Calculated properties

1. Sb2Se2Te (R-3m): TPSSh theoretical band-gap energy 0.81 eV
2. ramsdellite TiO2: HSE06 theoretical lowest direct bandgap 4.270 eV, hole eff. mass (directional harmonic avg.) 1.598 m0; vs lab value: TiO2 (anatase, I41/amd): smallest direct gap 3.5 eV, hole mass 0.8 m_e (298 K)
3. NbAlW2Ru4Co8 (I4mm): SevenNet-l3i5 (machine-learned potential) volume 12.7 Å³ per atom
4. CaIn2CdCl6 (R3): PBEsol volume 27.9 Å³ per atom